First-principles data

MgHfIrZn in F-43m (on the lattice of MgTiIrZn) was studied in DFT (r2SCAN) (remark: without LO-TO splitting), where its top optical phonon equals 326 cm-1.

ScO2 in P-1 (+3% uniaxial strain along [001], other dimensions held) was studied in DFT (PBEsol) (remark: without LO-TO splitting), where its top optical phonon equals 1049 cm-1.

Within PET-MAD-S 1.6 (machine-learned potential), CuPt4 in I4/m (+0.8% biaxial strain in the (001) plane) (remark: without LO-TO splitting) is found to have a top optical phonon of 177 cm-1.

Within DFT (PBEsol), Ca6S5Te in C2/m (remark: without LO-TO splitting) is found to have a top optical phonon of 279 cm-1.

CoGe2 in Fm-3m (on the lattice of CoSi2) was studied in MACE-MPA-0 (machine-learned potential) (remark: without LO-TO splitting), where its top optical phonon equals 320 cm-1.

tetragonal B5N4As in I-4m2, No. 119 was studied in DFT (PBEsol) (remark: without LO-TO splitting), where its top optical phonon equals 1095 cm-1.

Within DFT (r2SCAN), monoclinic Al3InSb2As2 in Cm, No. 8 (remark: without LO-TO splitting) is found to have a top optical phonon of 354 cm-1.

Nb2W5 in R-3m (+1% biaxial strain in the (0001) plane) was studied in hybrid DFT (HSE06) (remark: doubtful: differences from other cells or methods may come from unequal k-meshes, smearings or other settings; without LO-TO splitting), where its top optical phonon equals 251 cm-1.

orthorhombic Zn2N in Pnnm, No. 58 (keeping the Co2N lattice) was studied in DFT (r2SCAN) (remark: without LO-TO splitting), where its top optical phonon equals 720 cm-1.

Within DFT (PBEsol), orthorhombic ZnLi2SiS4 in Pmn21, No. 31 (remark: without LO-TO splitting) is found to have a top optical phonon of 536 cm-1.

Within PET-OMat-S (machine-learned potential), orthorhombic calcium thioaluminate in Cccm, No. 66 (remark: without LO-TO splitting) is found to have a top optical phonon of 506 cm-1.

monoclinic aluminium telluride in Cc, No. 9 (1 GPa) was studied in DFT (r2SCAN) (remark: without LO-TO splitting), where its top optical phonon equals 364 cm-1.

Within PET-OMat-S (machine-learned potential), YTaC2 in R-3m (remark: without LO-TO splitting) is found to have a top optical phonon of 654 cm-1.

Within DFT (PBEsol), hexagonal TaNaO2 in P63/mmc, No. 194 (remark: without LO-TO splitting) is found to have a top optical phonon of 660 cm-1.

Within DFT (r2SCAN), triclinic Ge3CO8 in P1, No. 1 (keeping the Si3CO8 lattice) (remark: without LO-TO splitting) is found to have a top optical phonon of 1113 cm-1.

tetragonal Cu3CdY2 in P4mm, No. 99 was studied in DFT (PBEsol) (remark: without LO-TO splitting), where its top optical phonon equals 197 cm-1.

tetragonal NiFe2Re in P4/mmm, No. 123 (2.5 GPa) was studied in PET-OMat-S (machine-learned potential) (remark: doubtful: it relaxed to a cell whose proportions differ from the given one's by over 8%; without LO-TO splitting), where its top optical phonon equals 259 cm-1.

BaLa2Cu in P4mm was studied in hybrid DFT (HSE06) (remark: without LO-TO splitting), where its top optical phonon equals 108 cm-1.

rhombohedral Ga4MgP4S in R3m, No. 160 was studied in DFT (PBEsol) (remark: without LO-TO splitting), where its top optical phonon equals 404 cm-1.

Within MACE-MPA-0 (machine-learned potential), hexagonal vanadium(II) selenide in P63/mmc, No. 194 (+2% strain applied along the [0001] axis) (remark: not the ground state; without LO-TO splitting) is found to have a top optical phonon of 201 cm-1.

rhombohedral Sb3Se2 in R-3m, No. 166 (biaxial ε∥ = -2.4%, (0001) plane) was studied in GAM (remark: without LO-TO splitting), where its top optical phonon equals 193 cm-1.

monoclinic SnAu in P21/m, No. 11 was studied in hybrid DFT (HSE06) (remark: without LO-TO splitting), where its top optical phonon equals 141 cm-1.

Within DFT (PBEsol), TlAuI2 in C2/m (+1% uniaxial strain along [001]) (remark: without LO-TO splitting) is found to have a top optical phonon of 201 cm-1.

rhombohedral GeAs2Te4 in R-3m, No. 166 was studied in rVV10 (remark: without LO-TO splitting), where its top optical phonon equals 179 cm-1.

cubic Mg4Se3O in P-43m, No. 215 (keeping the Mg4Te3O lattice) was studied in MACE-MPA-0 (machine-learned potential) (remark: without LO-TO splitting), where its top optical phonon equals 283 cm-1.

Within DFT (r2SCAN), SnZn4Se5 in Imm2 (remark: without LO-TO splitting) is found to have a top optical phonon of 223 cm-1.

Within hybrid DFT (HSE06), A15 SnV3 (remark: without LO-TO splitting) is found to have a top optical phonon of 271 cm-1.

orthorhombic NiTiGe in Pnma, No. 62 (+2% strain applied along the [010] axis) was studied in DFT (PBEsol) (remark: without LO-TO splitting), where its top optical phonon equals 311 cm-1.

triclinic GaAg2BSSe3 in P1, No. 1 was studied in r2SCAN+D3(BJ)-ATM (remark: without LO-TO splitting), where its top optical phonon equals 603 cm-1.

Within DFT (PBEsol), tetragonal AgCuBeGeS4 in I-4, No. 82 (keeping the BeCuAgGeSe4 lattice) (remark: without LO-TO splitting) is found to have a top optical phonon of 417 cm-1.

Within hybrid DFT (HSE06), tetragonal Pt2FeMg in P4/mmm, No. 123 (biaxial ε∥ = -0.5%, (001) plane) (remark: without LO-TO splitting) is found to have a top optical phonon of 302 cm-1.

rhombohedral NiCoHfSi3 in R3m, No. 160 (biaxial ε∥ = +1%, (0001) plane) was studied in DFT (PBEsol) (remark: without LO-TO splitting), where its top optical phonon equals 339 cm-1.